DFT-r2SCAN run on monoclinic In1 N8 Sc1 Y6 (space group P2/m), biaxial ε∥ = -1%, (100) plane finished: distance from scandium to the furthest atom in its first coordination sphere = 2.371 angstrom, relative change in the (100) interplanar spacing = 0.655 %